First-principles data

## orthorhombic MoSnSe4 (Imm2), at the lattice parameters of ZrSnSe4
r²SCAN+rVV10 results
maximum spin magnetic moment on a single atom: 1.786 μB

## hexagonal MnNiGe (P63/mmc), magnetic moments in a 90° spiral
DFT (r2SCAN) results
maximum spin magnetic moment on a single atom: 3.757 μB

## MoZrTi2O8 (P422), at 1.5 GPa
hybrid DFT (HSE06) results
maximum spin magnetic moment on a single atom: 1.707 μB

## monoclinic Na3Mn2BiO6 (C2)
DFT (PBEsol) results
maximum spin magnetic moment on a single atom: 3.467 μB

## CrHfF6 (I4/mmm), at 3 GPa
hybrid DFT (HSE06) results
maximum spin magnetic moment on a single atom: 3.095 μB

## tetragonal FeCuC5N6O (I4mm), (110) biaxial strain, ε = -0.8%
hybrid DFT (HSE06) results
maximum spin magnetic moment on a single atom: 0.770 μB
ΔE vs. the undeformed cell: 0.977 meV per atom
average in-plane normal stress (+ tensile, − compressive): -0.757 GPa

## triclinic MnZn2WO6 (P1), parallel spins
PBEsol+U results
maximum spin magnetic moment on a single atom: 4.050 μB

## monoclinic AmI2 (P21/c)
WC results
maximum spin magnetic moment on a single atom: 6.612 μB

## trigonal TiMoVO6 (P-31c)
TASK results
maximum spin magnetic moment on a single atom: 1.676 μB

## MgMnW2O8 (P2), spins parallel
B1WC results
maximum spin magnetic moment on a single atom: 4.451 μB

## triclinic CuGe2O5 (P-1)
AK13 results
maximum spin magnetic moment on a single atom: 0.675 μB

## cubic perovskite RbMnCl3
DSH results
maximum spin magnetic moment on a single atom: 4.655 μB
measured: RbMnCl3 (phase not stated): ordered moment 3.9 μB (for Mn, 4.2 K, from (100)+(003)+(101) magnetic lines, neutron diffraction)

## CrPt5 (P4/mmm)
PBEsol+SOC results
remark: doubtful: the run may have ended in a false, metastable or unconverged electronic or spin state
maximum spin magnetic moment on a single atom: 0.367 μB
max. abs. orbital moment on a single atom: 0.009 μB

## SrCa5Ir2O12 (P1)
DFT (r2SCAN) results
maximum spin magnetic moment on a single atom: 1.670 μB

## trigonal Cu2FeAlO4 (P-3m1), (10-10) biaxial strain, ε = +3%
hybrid DFT (HSE06) results
maximum spin magnetic moment on a single atom: 1.033 μB

## inverse spinel NiGa2O4 (Imma)
DFT (PBEsol) results
maximum spin magnetic moment on a single atom: 1.533 μB
median optical transition energy E_med: 6.964 eV